With HSE06, we obtain for the 3d5/2 core orbital of strontium in strontium gallium nitride Sr6GaN5 [P63/mcm, #193] a binding energy E_B (E_VBM = 0) of 130.59 eV.